Hf4 S7 Se3 Sn1 (P3m1, no. 156) by PET-OMAD-S+D3(BJ) (machine-learned potential) => volume 21.2 Å3/atom
Al3 Ni1 Ru2 (P4/mmm, no. 123), uniaxial strain ∥ [001]: -0.8% by AM05 => N(E) within ~0.2 eV of EF 0.580 states/eV per atom, elastic strain energy 0.779 meV per atom, axial stress under uniaxial loading (tensile positive) -2.094 GPa